Calculated properties

## SrBi2Se6 (space group P-31m, No. 162)
PBEsol results
formation enthalpy: -0.42 eV/atom

## MoPdSe4 (space group P2_1/c, No. 14)
LAK results
N(E) within ~0.4 eV of EF: 0.561 states/eV per atom